Computed values

Crystal, Symmetry, System, Theory, Electron affinity χ [eV]
Sc3MoO6, R-3, "(10-11) surface, ending in half a plane of Mo over O, from the bulk band edges", HSE06, 1.58